Computed values

formula	symmetry	case	functional	result
Ge₃Si₂C	Imm2, no. 44	v_C⁰ center, 30-atom supercell	GFN1-xTB (tight binding)	average DOS within approximately ±0.4 eV of the Fermi level 0.182 states/eV per atom
TaWMoP₃	P3m1, no. 156	v_Ta⁰ center, 24-atom supercell	PBEsol	average DOS within approximately ±0.4 eV of the Fermi level 0.350 states/eV per atom
Ag₂InSn	P4/mmm, no. 123	-	WC	average DOS within approximately ±0.4 eV of the Fermi level 0.345 states/eV per atom
VWSi2C4	P3m1	-	WC	average DOS within approximately ±0.4 eV of the Fermi level 0.461 states/eV per atom
CoAl₃	P4/mmm, no. 123	-	LDA	average DOS within approximately ±0.4 eV of the Fermi level 0.478 states/eV per atom
Ge₇C	P3m1, no. 156	C_Ge⁰ center (site 3 of 7), 32-atom supercell	GFN1-xTB (tight binding)	average DOS within approximately ±0.4 eV of the Fermi level 0.166 states/eV per atom
Co₄Al₃Ga	Im-3m, no. 229	-	r²SCAN	average DOS within approximately ±0.4 eV of the Fermi level 0.399 states/eV per atom; isotropic shear modulus μ (Hill approximation) 126.0 GPa; aggregate Young's modulus Y (VRH) 312.4 GPa; frequency of the highest optical mode at Γ in the computed cell 397.7 cm^-1; excess enthalpy over a mechanical mixture of Pm-3m CoGa and Pm-3m CoAl -0.987 meV/atom; Poisson's ratio (Hill) 0.240
SrAu₅	P6/mmm, no. 191	-	PBE	average DOS within approximately ±0.4 eV of the Fermi level 0.355 states/eV per atom
AgAl	R-3m	neutral Ag interstitial, 32-atom cell	PBE	average DOS within approximately ±0.4 eV of the Fermi level 0.318 states/eV per atom
antifluorite Mg₂Pb	-	Al_Pb center, dopant: Al, 12.5%	revTPSS	average DOS within approximately ±0.4 eV of the Fermi level 0.199 states/eV per atom
HfTi₂N₃	P-3m1, no. 164	-	PBEsol	average DOS within approximately ±0.4 eV of the Fermi level 0.358 states/eV per atom
Ni₂Si	Fm-3m, no. 225	v_Si⁰ center, 24-atom supercell	r²SCAN	average DOS within approximately ±0.4 eV of the Fermi level 0.380 states/eV per atom
La₂RuMnSi₂	P-4m2, no. 115	-	PBEsol	average DOS within approximately ±0.4 eV of the Fermi level 0.733 states/eV per atom; spin polarisation near the Fermi level -37.27 %; maximum atom-resolved spin moment 2.836 μ_B
TiOBr	Pmmn	Te substituting for Br, 12.5% Te	LDA	average DOS within approximately ±0.4 eV of the Fermi level 0.583 states/eV per atom
Ru₂ClBr₅	Amm2, no. 38	S_Br center (site 3 of 3), dopant: S, 20%	PBE+D3(BJ)	average DOS within approximately ±0.4 eV of the Fermi level 0.682 states/eV per atom
CaMgSnPBr₃	Pmmm, no. 47	-	LDA	average DOS within approximately ±0.4 eV of the Fermi level 0.121 states/eV per atom